Computed values

compound, space group, system, theory, remark, result
Pt₃Cu₄, C2/m, -, PET-OMAD-S (machine-learned potential), -, shear modulus (Hill average) 58.26 GPa; Young's modulus (Hill average) 158.7 GPa; Poisson's ratio (Hill average) 0.362; longitudinal speed of sound in a polycrystal 4.191 km/s; transverse speed of sound in a polycrystal 1.952 km/s; elastic Debye temperature 278.1 K
MgZn₅S₄Se₂, P3m1, "neutral selenium-on-sulfur antisite (SeS) (site 1 of 4), supercell size: 36 atoms", HSE, -, computed widest gap near the Fermi level 2.812 eV; computed gap between filled and empty levels 2.812 eV
(010) LaCoAl surface, C2/m, 8.9 Å thick, r2SCAN-L, doubtful: it includes the strain energy of another functional's geometry, surface energy 1.31 J/m²
ScZr₁₂Al₃, P4/mmm, -, r²SCAN, -, density of states within about 0.4 eV of the Fermi level 0.993 states/eV per atom
TaP, I4₁md, "tantalum-site manganese (MnTa), 25% Mn substitution", LAK, "doubtful: the moment doesn't fit the electron count, so bands are partly filled on this k-mesh", net spin moment of the cell 2.582 μB; largest spin moment on one atom 3.590 μB
γ-GaSe, R3m, "gallium-site chromium (CrGa) (site 1 of 2), sublattice concentration 1/14", LDA, -, computed gap between filled and empty levels 0.000 eV
CsBr₃, Pnma, "bromine-site selenium (SeBr) (4-fold site), sublattice concentration 1/24", GGA-PBEsol, -, computed gap between filled and empty levels 0.272 eV
TaWReS₆, -, "sulfur-site arsenic (AsS) (next to 1 Re and 2 W) in a sheet, sublattice concentration 1/30", GGA-PBEsol, -, substitution energy 2.02 eV